Computed values

NbYPb2O6 in C2/m by HSE06+BSE → n(589 nm) with excitonic effects 2.618